Computed values

r2SCAN+rVV10 gives As2Se5 (Fdd2) a theoretical minimum direct energy gap of 1.88 eV.
r2SCAN meta-GGA predicts that Rb₂NaAl₃F₁₂ (P2₁/m) has a theoretical minimum direct energy gap of 8.00 eV.
r2SCAN meta-GGA gives TaN (I4₁md) a theoretical minimum direct energy gap of 1.06 eV and a bandgap calculated with spin–orbit coupling (SOC) of 0.52 eV. When TaN (ε, hexagonal B35) is measured, the band gap is 0 eV (a metal, no gap).
r2SCAN meta-GGA gives TcO2 (P21/c) a theoretical minimum direct energy gap of 0.55 eV.
r2SCAN+rVV10 gives CsNdS₂ (R-3m) (remark: 4f levels left out) a theoretical minimum direct energy gap of 2.78 eV.
r2SCAN+rVV10 gives BaCdSbF (P4/nmm) a theoretical minimum direct energy gap of 0.56 eV and a bandgap calculated with spin–orbit coupling (SOC) of 0.36 eV.
r2SCAN meta-GGA gives Ba₂Fe₂OSe₂F₂ (I4/mmm) a theoretical minimum direct energy gap of 0.78 eV.
r2SCAN+rVV10 predicts that K₃As₂Br₉ (P6₃/m) has a theoretical minimum direct energy gap of 2.73 eV.
r2SCAN meta-GGA gives AuInS₂ (R-3m) a theoretical minimum direct energy gap of 1.49 eV and a bandgap calculated with spin–orbit coupling (SOC) of 1.26 eV.
r2SCAN meta-GGA predicts that KNaThF₆ (P-3) has a theoretical minimum direct energy gap of 7.51 eV and a bandgap calculated with spin–orbit coupling (SOC) of 7.34 eV.
r2SCAN meta-GGA predicts that Sr₂PtN₂ (I4/mmm) has a theoretical minimum direct energy gap of 0.46 eV and a bandgap calculated with spin–orbit coupling (SOC) of 0.26 eV.
r2SCAN meta-GGA predicts that AgInSnS₄ (Imma) has a theoretical minimum direct energy gap of 1.01 eV and a bandgap calculated with spin–orbit coupling (SOC) of 0.92 eV.